Simulation summary

Q: What does r²SCAN give for delta-NiIn (Pm-3m)?
A: The intermediate-to-maximum principal plasma frequency ratio is 1, the α_sol (flat surface) is 42 %, the T_vis (daylight, 200 nm thick film) is 0.00 %, the −Re(ε)/Im(ε) at a wavelength of 555 nm is 0.01, the reflectivity R(λ = 555 nm) is 48 % and the reflectance difference between polarizations at 555 nm is 0 points.

Q: What does r2SCAN+rVV10 give for zirconium tin selenide (ZrSnSe4) (P-3m1)?
A: The K0 is 34 GPa.

Q: What does r2SCAN+rVV10 give for the (10-13) face of terbium aluminum silicide (TbAl2Si2) (P-3m1)?
A: The vacuum work function is 4.2 eV.

Task: estimate the r²SCAN result for the (001) surface of LiSO3Cl (C2/m).
Answer: ionization energy 8.1 eV

Task: estimate the phonons at Γ and the response to a field (r2SCAN) result for stannite Cu2CdSiTe4 (I-42m).
Answer: static dielectric constant used in AMSET 12.7 and effective polar phonon energy 19 meV

Q: What does r²SCAN give for scandium titanium nitride (Sc3TiN4) (R-3m)?
A: The K0 is 233 GPa.

Task: estimate the HSE result for Br2PdTe (P-1).
Answer: calculated minimum vertical gap between the valence and conduction bands 1.57 eV

Task: estimate the r2SCAN, for the best-conducting or the mean polarisation result for zirconium carbide (Zr10C9) (C2/c) (remark: above a zero of ε1 at 0.93 eV that is too damped to count).
Answer: lowest plasmon excitation energy (polarization-averaged or polarized along the best-conducting direction) 16.52 eV

Task: estimate the r²SCAN result for the (010) face of GeLi2S3 (Cmc21).
Answer: specific surface energy 0.4 J/m^2

Q: What does r²SCAN give for the (001) face of ordered HoGe0.25Si0.75 (Pmm2)?
A: The specific surface energy is 1.1 J/m^2.

Q: What does Meep, on r2SCAN give for thallium arsenide (Tl5As) (C2/m)?
A: The dense-line contrast of the mask is 94.0 % and the mask's best-focus shift between two pitches is 17.2 nm.

Q: What does r²SCAN give for calcium oxide (CaO2) (I4/mmm)?
A: The calculated electronic band gap is 3.6 eV.